DFT results

## LaYPtPd (F-43m)
r²SCAN results
mean atomic volume: 23.0 Å^3/atom